Simulation summary

Within LDA, NbTiCSi (R3m) (remark: doubtful: it includes the strain energy of another functional's geometry) is found to have an E$_{form}$ of -0.6 eV/atom.
Sc$_2$MnFeIr$_2$Al$_2$ (P$\bar{4}$m2) was studied in PBEsol, where its E$_{form}$ equals -0.6 eV/atom.
Sr$_2$Co$_2$CuO$_5$ (Amm2) was studied in optPBE-vdW (remark: doubtful: it includes the strain energy of another functional's geometry), where its E$_{form}$ equals -1.7 eV/atom.
PuOs2Ge2 (I4/mmm) was studied in r2SCAN, where its E$_{form}$ equals -0.4 eV/atom.
SrZrSbPO$_8$ (Cm) was studied in WC (remark: doubtful: it includes the strain energy of another functional's geometry), where its E$_{form}$ equals -2.4 eV/atom.
SrCd$_2$InGe (I4mm) was studied in PBEsol, where its E$_{form}$ equals -0.3 eV/atom.
CaAg6Si2 (P4/mmm) was studied in PET-OMAD-S (machine-learned potential), where its E$_{form}$ equals -0.2 eV/atom.
Ca$_2$CdPt$_4$Ge$_3$ (P$\bar{4}$m2) was studied in HSE06, where its E$_{form}$ equals -0.8 eV/atom.
Within r2SCAN, BaZn$_2$Si (P6$_3$/mmc) is found to have an E$_{form}$ of -0.2 eV/atom.
Within r²SCAN+rVV10, AgInSn (R3m) (remark: doubtful: it includes the strain energy of another functional's geometry) is found to have an E$_{form}$ of 0.1 eV/atom.
Within r2SCAN, Pt5AlGe (P4/mmm) is found to have an E$_{form}$ of -0.6 eV/atom.
NTi$_{2}$Tl (R3m) was studied in optPBE-vdW, where its E$_{form}$ equals -1.0 eV/atom.